DFT results

Q: What does hybrid DFT (HSE06) give for W incorporated on the Si sublattice in 4H-SiC (P63mc, No. 186) (4H polytype, charge 0, spin 1, on the quasi-cubic site of Si, about C3v symmetry, nucleus: W with 4 C at 2.02 to 2.07 Å, part of the defect and with the most spin) (remark: transition-metal guests' couplings missed their lab check; the orbital term is left out, and may be large; the isotropic part lacks core polarization; in a test radical the isotropic part was over 25% off the all-electron value)?
A: The ¹⁸³W anisotropic HFCC (A∥ − A_iso)/2 is 4.49 MHz.

Task: estimate the r2SCAN-D4//ωB97X-D3(BJ) result for gaseous Me-amd (name: the neutral radical of the N,N'-dimethylacetamidinato ligand) (remark: this method's mean absolute error is over its lab check's limit).
Answer: electron affinity (adiabatic) 1.57 eV

Q: What does RPBE on r2SCAN geometries give for Si at an Cu site in a-Cu50Ta50 (mean over sites) (remark: not checked against measurements; a learned potential made the glass; only 2 sites gave a value)?
A: The substitution energy with bulk Si and bulk Cu as reference states is -1.06 eV.

Q: What does r2SCAN+rVV10 give for a short-circuited TaN(111)/GaN(0001)/TaN(111) capacitor with a wurtzite film and Ta-terminated electrodes (8 cation planes thick, rock-salt TaN strained to fit the film, single domain, planes counted from the interface that the polarization points away from) (remark: not checked against measurements; an interface reacted)?
A: The layer-resolved density of states at EF for cation layer 7 is 0.050 per eV per cation and the layer-resolved density of states at EF for cation layer 8 is 0.15 per eV per cation.

Q: What does transition-state theory on r2SCAN+rVV10 give for the reaction O-[C3H9Si]* + Si2Cl6 → O-Si(SiCl3)Cl2* + [C3H9Si]Cl at a full inhibitor layer of (dimethylamino)trimethylsilane (bound by SiMe3(NMe2) + H* → SiC3H9* + C2H7N; 0.7 per nm²) on methylated amorphous SiO2 with 2.8 × 10¹⁴ Si-CH3/cm² and 1.4 × 10¹⁴ OH/cm² (SiOCH model) (1.45 nm² cell, gas at 10 Pa) (remark: not checked against measurements; an unconfirmed saddle; one patch of a glass that a learned potential made; the slab may have a lower form; with estimated vibrations)?
A: The log10(net TOF / s⁻¹) at 250 °C, without competing reactions is -20.6, the log10(net TOF / s⁻¹) at 400 °C, without competing reactions is -16.4 and the log10(net TOF / s⁻¹) at 550 °C, without competing reactions is -13.6.

Q: What does DFT (r2SCAN) give for a H interstitial neighboring a N interstitial in 2H-AlN (charge 0, C1 symmetry, atom: the defect's N, with 1 H, 1 N and 2 Al as neighbours)?
A: The largest principal self-force constant with all other atoms frozen is 47.0 eV/Å², the intermediate principal value of the onsite force-constant tensor Φii (all other atoms clamped) is 42.9 eV/Å² and the lowest eigenvalue of the single-atom Hessian (all other atoms frozen) is 19.9 eV/Å².

Q: What does r2SCAN ΔSCF give for an O atom (of a hydroxyl; neighbours Ga at 1.93 Å (which has 4 O), In at 2.17 Å (6 O); H at 0.986 Å; 0.99 Å from the defect) at interstitial H (charge -1; as a hydroxyl; nearest metals Ga at 2.4 Å, In at 2.6 Å, Ga at 2.6 Å, In at 3.0 Å and Zn at 3.1 Å) in a-In–Ga–Zn–O with cation ratio In:Ga:Zn = 2:3:1 (remark: a learned potential made the glass; metals trap two of the electrons, and in HSE06 such forms are almost never as stable as charge +1; without the cell's charged background, about 0.2 eV higher per unit of positive charge)?
A: The oxygen 1s core-level binding energy minus its mean value in the film without defects is 0.63 eV.

Q: What does r2SCAN+rVV10//rev-vdW-DF2 give for Al(CH3CH(CH2)CH3)Br* and Br* formation from Al(CH3CH(CH2)CH3)Br2* on the Al3Sc(111) surface terminated by aluminum and scandium (remark: the same calculation in rev-vdW-DF2 missed its lab check)?
A: The activation barrier relative to the adsorbed reactant is 0.07 eV and the transition-state energy relative to the gas-phase reactant is -2.08 eV.

Task: estimate the harmonic transition-state theory on RPBE//rev-vdW-DF2 result for the reaction MoI* + H* → Mo* + HI* on Mo(111).
Answer: log10(kf/s⁻¹) at 200 °C, per site at unit coverages -13.1, log10(kf/s⁻¹) at 300 °C, per site at unit coverages -8.5, log10(kf/s⁻¹) at 400 °C, per site at unit coverages -5.3 and log10 of the reverse rate coefficient in s⁻¹ per surface site at 300 °C, for unit coverages of the reacting species 11.5

Q: What does r2SCAN+rVV10 give for a free-standing ZrO2 slab (parent phase: polar orthorhombic Pca21, orientation: (101), cation layers: 8) (polar axis c, with 5 H2O taken up on each face per 37 Å² cell) (remark: not checked against measurements; it may have no barrier to the lower form; some molecules are loosely bound and turn easily; sensitive to the arrangement of H; only metastable; the k-mesh can miss a band edge)?
A: The ionisation energy of the positively polarised face is 3.92 eV, the ionisation energy I of the surface with negative bound charge is 7.50 eV, the E_vac − E_CBM at the positive polar face is 0.81 eV, the P− surface electron affinity is 4.39 eV and the calculated band gap (counting any surface states) is 3.11 eV.

Q: What does DFT-PBEsol give for interstitial Al in C (Fd-3m) (in the lowest form on its migration path) (remark: the same calculation in r2SCAN missed its lab check)?
A: The isotropic elastic dipole in charge state +3 with the Fermi level at the VBM (positive for lattice expansion) is 40.9 eV.

Task: estimate the rev-vdW-DF2 result for the (110) surface of PdAl (P213) (outer planes as cut: AlPd/Pd/Pd/AlPd at depths of 0.0/0.7/1.0/1.7 Å) (remark: not checked against measurements).
Answer: surface energy γ (at mid-range chemical potentials) 1.98 J m-2, surface energy γ (Al-poor limit) 1.76 J m-2 and surface energy γ (Al-rich limit) 2.19 J m-2

Q: What does DFT-PBEsol give for S hopping between interstitial positions in corundum (Al2O3) (path: the lowest for long-range travel, charge +2) (remark: not checked against measurements)?
A: The migration energy is 2.20 eV.

Task: estimate the r2SCAN with HSE06 band edges result for S incorporated on the N sublattice in c-BN (with the pure elements as reservoirs) (remark: not converged with the cell's size; not checked against measurements).
Answer: formation energy (EF = Eg/2) 6.01 eV and equilibrium charge state for a mid-gap Fermi level 1 e

Task: estimate the RPBE//rev-vdW-DF2 result for cyclo[C(CHCH)CH(O)CHCHCHCH] adsorbed on Ru(10-15) (remark: the same calculation in rev-vdW-DF2 missed its lab check).
Answer: E_f [CH4(g)/H2O(g)/H2(g) reference] 9.93 eV

Task: estimate the r2SCAN+rVV10//rev-vdW-DF2 result for the decomposition of surface-bound H2O to surface-bound OH and H on Ir(111) with 5.8 coadsorbed O atoms per nm² (1.03 nm² cell) (remark: the same calculation in rev-vdW-DF2 missed its lab check on clean surfaces' barriers; any barrier to entering the layer is left out).
Answer: transition-state energy relative to the gas-phase reactant 0.16 eV

Q: What does hybrid DFT (HSE06) give for a substitutional Al impurity neighboring a Co interstitial in Si-I (charge 0, spin 1, about C3v symmetry, nucleus: Si with 4 Si at 2.36 to 2.39 Å and 1 Co at 2.77 Å, 2.77 Å from the atom with the most spin, mean of 3 alike) (remark: the isotropic part lacks core polarization)?
A: The Fermi-contact hyperfine coupling a for silicon-29 is -9.86 MHz and the axial component b of the ²⁹Si hyperfine tensor (A∥ = a + 2b) is -0.68 MHz.

Task: estimate the r2SCAN+rVV10 result for zinc blende GaN with Sc on 29.2% of the cation sites (stress-free, one quasi-random Ga34Sc14N48 cell).
Answer: average volume per cation 24.31 Å3

Q: What does ωB97M-V/SMD//B3LYP-D4 with 12 explicit outer waters give for the reaction [Sn(OH)4(H2O)2] + C2H4O2 ⇌ [Sn(C2H3O2)(OH)3(H2O)2] + H2O in aqueous solution (ligand, in any protonation state: acetate) (remark: not checked against measurements, and ωB97M-V/SMD's mean absolute error on binding constants is 1.8 log units)?
A: The log_10 K (25 °C) is 4.0 and the standard Gibbs free energy change for the reaction at 25 °C is -22.8 kJ/mol.

Task: estimate the DFT (r2SCAN) result for an O atom (bonded to 4 Zn; 3.06 Å from the defect) at an O vacancy holding one H (charge +1; as H on metal; the missing O was bonded to 4 Zn; nearest metals Zn at 1.7 Å, Zn at 2.0 Å, Zn at 2.4 Å, Zn at 2.6 Å and Zn at 3.4 Å) in amorphous indium zinc oxide with an atomic In:Zn ratio of 1:3 (remark: not checked against measurements; a learned potential made the glass; includes a lasting rearrangement of the glass; without the cell's charged background, about 0.2 eV higher per unit of positive charge; with the core hole its sign may differ).
Answer: initial-state O 1s core-level binding energy shift relative to the O average in the defect-free film 0.30 eV and initial-state O 1s core-level binding energy shift relative to the same atom in the defect-free structure 0.41 eV

Q: What does B2GP-PLYP-D3(BJ)//ωB97X-D3(BJ) give for the gas-phase electron-impact dissociative ionization e + GaFBr → GaF⁺ + Br + 2e (remark: not checked against measurements)?
A: The thermodynamic energy threshold E_thr at 0 K is 11.87 eV.

Q: What does r2SCAN+rVV10 give for wurtzite-type GaN with erbium substituted on 25% of the cation sites (stress-free, one quasi-random Ga36Er12N48 cell)?
A: The mean Bader charge on Ga atoms is 1.63 e, the mean Bader charge on Er atoms is 1.92 e and the mean Bader charge on N atoms is -1.70 e.

Q: What does LAK on r2SCAN geometries give for a Zn atom (bonded to 4 O; 3.23 Å from the defect) at an O vacancy holding one H (charge +1; as H on metal; the missing O was bonded to 3 Ga; nearest metals Ga at 1.7 Å, Ga at 2.7 Å, Zn at 3.2 Å, Ga at 3.3 Å and Zn at 3.5 Å) in a-In–Ga–Zn–O with cation ratio In:Ga:Zn = 1:2:1 (remark: such values missed their lab check; a learned potential made the glass)?
A: The ⁶⁷Zn quadrupole coupling C_Q (eQV_zz/h) is 25.5 MHz.

Q: What does DFT (r2SCAN) give for an O atom (bonded to 3 Ga; 2.90 Å from the defect) at an O vacancy holding one H (charge -1; as H on metal; the missing O was bonded to 3 Ga; nearest metals Ga at 1.3 Å, Ga at 1.6 Å, Ga at 2.6 Å, Ga at 3.5 Å and Ga at 3.5 Å) in amorphous Ga2O3 (remark: such values missed their lab check; a learned potential made the glass; metals trap two of the electrons, and in HSE06 such forms are almost never as stable as charge +1)?
A: The nuclear quadrupole coupling constant C_Q of ¹⁷O is 5.09 MHz and the EFG asymmetry parameter η is 0.35.

Task: estimate the binary-encounter-Bethe (BEB) theory on Hartree-Fock orbitals with an ωB97M-V threshold result for gaseous [CuI]2 (name: copper monoiodide dimer) (remark: not checked against measurements; Hartree-Fock's electronic state may differ from DFT's).
Answer: total electron-impact ionization cross section at 70 eV 15.3 Å², total electron-impact ionization cross section at 100 eV 14.9 Å², total electron-impact ionization cross section at 200 eV 12.3 Å², total electron-impact ionization cross section at 500 eV 7.89 Å² and total electron-impact ionization cross section at 1000 eV 5.04 Å²

Task: estimate the DFT (r2SCAN) result for a Ga atom (bonded to 4 O; 3.65 Å from the defect) at an O vacancy (charge 0; the missing O was bonded to 3 In and 1 Zn; nearest metals In at 1.7 Å, Zn at 2.0 Å, In at 2.5 Å, In at 2.9 Å and In at 2.9 Å) in InGaZnO4 in a low-density amorphous state at 5.53 g/cm³ (remark: not checked against measurements; a learned potential made the glass; with the core hole its sign may differ).
Answer: initial-state Ga 1s core-level binding energy shift relative to the Ga average in the defect-free film 0.21 eV and initial-state Ga 1s core-level binding energy shift relative to the same atom in the defect-free structure -0.04 eV

Task: estimate the DFT (r2SCAN) result for a vacant O site with H introduced at the defect near the boundary between HfO2 and (001)-oriented Si (0.3 Å into the amorphous HfO2 from interface 1, the upper (001) face of Si against HfO2) (remark: one site in one model; the defect moves or rebonds away from this site; a nearby site is lower; the passivant doesn't stay bonded at the defect; includes a wider rearrangement of the stack; not checked against measurements).
Answer: energy of passivation with H2 molecules as the source or sink of atoms (EF midway between the Si VBM and CBM, negative if exothermic) -0.84 eV

Task: estimate the RPBE//rev-vdW-DF2 result for the cyclic adsorbate CH2CH2CH2CH2CH2 on the silicon-terminated (011) facet of RhSi (MnP-type phase, lattice constants b < a < c) (remark: the same calculation in rev-vdW-DF2 missed its lab check).
Answer: Ead (negative = bound) 0.29 eV and formation energy referenced to gas-phase CH4 and H2 4.39 eV

Task: estimate the r2SCAN+rVV10 result for a •O=Hf2 center near the interface of a-HfO2 with single-layer WSe2 (1.5 Å into the amorphous HfO2 from interface 1, Fermi level at the VBM of monolayer WSe2, against H2 molecules) (remark: one site in one model; not checked against measurements).
Answer: formation energy starting from the H-saturated site, charge state q = -1 1.33 eV

Q: What does hybrid DFT (HSE06) give for an Au interstitial in sinoite (Si2ON2) (remark: a lower state may be missing; the carriers may be the host's own; a further charge may be stable; this method missed its lab check)?
A: The upper limit of the stable charge-state range is 1 e and the minimum stable charge q_min is -1 e.

Q: What does r2SCAN+rVV10 give for single Au atom on freestanding pristine monolayer PtS2 in the 1T phase (where it lands)?
A: The net Bader charge of Au is 0.16 e and the closest Au–S distance is 2.58 Å.

Q: What does optB88-vdW//rev-vdW-DF2 give for the reaction Mo((CH3)3CN)2(N(CH3)2)2* → Mo(CH3C(CH2)(CH3)N)((CH3)3CN)(N(CH3)2)2* + H* on Si-terminated Mo3Si(110) (remark: this method puts whole depositions too far uphill)?
A: The reaction energy relative to isolated adsorbed species, without coadsorbate interactions is -0.04 eV.